Simulation summary

CH4/MoSi2(110) (tetragonal phase, Mo/Si-terminated) by detailed balance with unit sticking on rev-vdW-DF2 (remark: this method missed its lab check on binding energies) -> log10 of the desorption rate constant in s⁻¹ at 200 °C 11.4, log10 of the desorption rate constant in s⁻¹ at 300 °C 11.7, log10 of the desorption rate constant in s⁻¹ at 400 °C 11.9
CH2CHCHCCH2(ads) on the mixed Ni–Si termination of NiSi(010) (unit cell edges b < a < c) by detailed balance with unit sticking on r2SCAN+rVV10//rev-vdW-DF2 (remark: the same calculation in rev-vdW-DF2 missed its lab check on binding energies) -> log10 of the desorption rate constant in s⁻¹ at 200 °C -21.2, log10 of the desorption rate constant in s⁻¹ at 300 °C -14.0, log10 of the desorption rate constant in s⁻¹ at 400 °C -9.0
I atom adsorbed on the Al/Sc-terminated (111) surface of Al3Sc by detailed balance with unit sticking on r2SCAN+rVV10//rev-vdW-DF2 (remark: the same calculation in rev-vdW-DF2 missed its lab check on binding energies) -> log10 of the desorption rate constant in s⁻¹ at 200 °C -18.7, log10 of the desorption rate constant in s⁻¹ at 300 °C -13.0, log10 of the desorption rate constant in s⁻¹ at 400 °C -9.1
CH3OH adsorbed on Ni-terminated δ-Ni2Si(100) (axes b < a < c) by detailed balance with unit sticking on RPBE//rev-vdW-DF2 (remark: the same calculation in rev-vdW-DF2 missed its lab check on binding energies) -> log10 of the desorption rate constant in s⁻¹ at 200 °C 13.3, log10 of the desorption rate constant in s⁻¹ at 300 °C 13.7, log10 of the desorption rate constant in s⁻¹ at 400 °C 13.9
NH3 adsorbed on Si-terminated C49-TiSi2(021) (axes a < c < b) by detailed balance with unit sticking on r2SCAN+rVV10//rev-vdW-DF2 (remark: the same calculation in rev-vdW-DF2 missed its lab check on binding energies) -> log10 of the desorption rate constant in s⁻¹ at 200 °C 8.4, log10 of the desorption rate constant in s⁻¹ at 300 °C 9.7, log10 of the desorption rate constant in s⁻¹ at 400 °C 10.6
ZnF2(ads) on W(110) by detailed balance with unit sticking on RPBE//rev-vdW-DF2 (remark: the same calculation in rev-vdW-DF2 missed its lab check on binding energies; an adsorbate has partly split; some starts fell apart, so it may be short-lived) -> log10 of the desorption rate constant in s⁻¹ at 200 °C -4.4, log10 of the desorption rate constant in s⁻¹ at 300 °C -1.1, log10 of the desorption rate constant in s⁻¹ at 400 °C 1.2
CH3OH(ads) on the mixed Sc–Si termination of ScSi(010) (unit cell edges c < a < b) by detailed balance with unit sticking on RPBE//rev-vdW-DF2 (remark: the same calculation in rev-vdW-DF2 missed its lab check on binding energies; the program warned about an electronic state) -> log10 of the desorption rate constant in s⁻¹ at 200 °C 11.3, log10 of the desorption rate constant in s⁻¹ at 300 °C 12.0, log10 of the desorption rate constant in s⁻¹ at 400 °C 12.5
RhCl(PF3)2 adsorbed on Si-terminated MnP-type RhSi(011) (axes b < a < c) by detailed balance with unit sticking on optB88-vdW//rev-vdW-DF2 (remark: the same calculation in rev-vdW-DF2 missed its lab check on binding energies) -> log10 of the desorption rate constant in s⁻¹ at 200 °C -22.7, log10 of the desorption rate constant in s⁻¹ at 300 °C -15.6, log10 of the desorption rate constant in s⁻¹ at 400 °C -10.7
PF3 adsorbed on Al/Ni-terminated NiAl(110) by detailed balance with unit sticking on optB88-vdW//rev-vdW-DF2 (remark: the same calculation in rev-vdW-DF2 missed its lab check on binding energies) -> log10 of the desorption rate constant in s⁻¹ at 200 °C 6.6, log10 of the desorption rate constant in s⁻¹ at 300 °C 8.3, log10 of the desorption rate constant in s⁻¹ at 400 °C 9.4
AlH2(N(CH3)2) adsorbed on Al-terminated Al3Ti(110) by detailed balance with unit sticking on rev-vdW-DF2 (remark: this method missed its lab check on binding energies; some starts fell apart, so it may be short-lived) -> log10 of the desorption rate constant in s⁻¹ at 200 °C -5.4, log10 of the desorption rate constant in s⁻¹ at 300 °C -1.4, log10 of the desorption rate constant in s⁻¹ at 400 °C 1.5
SiH3I(ads) on Cu(111) by detailed balance with unit sticking on r2SCAN+rVV10//rev-vdW-DF2 (remark: the same calculation in rev-vdW-DF2 missed its lab check on binding energies) -> log10 of the desorption rate constant in s⁻¹ at 200 °C 4.6, log10 of the desorption rate constant in s⁻¹ at 300 °C 6.6, log10 of the desorption rate constant in s⁻¹ at 400 °C 8.0
NH3 adsorbed on Mo(110) by detailed balance with unit sticking on RPBE//rev-vdW-DF2 (remark: the same calculation in rev-vdW-DF2 missed its lab check on binding energies) -> log10 of the desorption rate constant in s⁻¹ at 200 °C 9.1, log10 of the desorption rate constant in s⁻¹ at 300 °C 10.2, log10 of the desorption rate constant in s⁻¹ at 400 °C 10.8
AlBr2I adsorbate on γ-phase TiAl(110) with Al termination by detailed balance with unit sticking on rev-vdW-DF2 (remark: this method missed its lab check on binding energies) -> log10 of the desorption rate constant in s⁻¹ at 200 °C -5.2, log10 of the desorption rate constant in s⁻¹ at 300 °C -1.3, log10 of the desorption rate constant in s⁻¹ at 400 °C 1.4
Ru(CO)4(ads) on Ru(0001) by detailed balance with unit sticking on r2SCAN+rVV10//rev-vdW-DF2 (remark: the same calculation in rev-vdW-DF2 missed its lab check on binding energies; some starts fell apart, so it may be short-lived) -> log10 of the desorption rate constant in s⁻¹ at 200 °C -32.2, log10 of the desorption rate constant in s⁻¹ at 300 °C -23.2, log10 of the desorption rate constant in s⁻¹ at 400 °C -16.9
NH3(ads) on Ir(111) by detailed balance with unit sticking on rev-vdW-DF2 (remark: this method missed its lab check on binding energies) -> log10 of the desorption rate constant in s⁻¹ at 200 °C 2.8, log10 of the desorption rate constant in s⁻¹ at 300 °C 4.9, log10 of the desorption rate constant in s⁻¹ at 400 °C 6.4
CH2CHOH(ads) on Pt(111) by detailed balance with unit sticking on optB88-vdW//rev-vdW-DF2 (remark: the same calculation in rev-vdW-DF2 missed its lab check on binding energies) -> log10 of the desorption rate constant in s⁻¹ at 200 °C 2.3, log10 of the desorption rate constant in s⁻¹ at 300 °C 4.9, log10 of the desorption rate constant in s⁻¹ at 400 °C 6.7